MACE-MPA-0 (machine-learned potential) predicts that Ti2NbN3 [Cmcm] has a formation energy from the elements of -1.5 eV per atom.
PBEsol predicts that SrAgSeF [P4/nmm, #129] has a calculated band gap of 1.0 eV.